{"compound": "Mo segregated to a substitutional site at the Σ5 (310)[001] STGB in fcc Cu", "system": "one Mo atom per 0.20 nm² of GB area, tension normal to the GB at 0 K, lateral lattice parameters fixed, 40-site bicrystal, minimum width 3.6 Å, GB spacing 12 Å, strain relative to the length of the clean bicrystal", "method": "r2SCAN", "remark": "not fully relaxed", "radius of the largest void, to the nearest nucleus (at 24% strain) [Å]": 2.5, "largest lateral slip between neighbouring atoms (at 24% strain) [Å]": 0.8}